DFT results

| Crystal | Case | Theory | Remark | O 1s core-level binding energy (CLBE, from the surface's pre-adsorption vacuum level, aligned to one measured peak) [eV] | O 1s CLS relative to the substrate component [eV] |
|---|---|---|---|---|---|
| α-cristobalite SiO2(101) with 4.9 single silanols per nm² | O atom (in C6H15O6Si; bonded to 2 O) of the adsorbed product of the step O-Si(OEt)3* + O3 → O-Si(OEt)2(OCHMe-OOOH)* (earlier: Si(OEt)4 binds at O-H and loses OEt as EtOH), coverage 0.61 per nm² | PBEsol ΔSCF on r2SCAN+rVV10 geometries | its lab check passed, but had no case like this; the product may have lower forms; less sure, as electrons probably drifted into a level that the hole pulls down | 540.98 | 3.04 |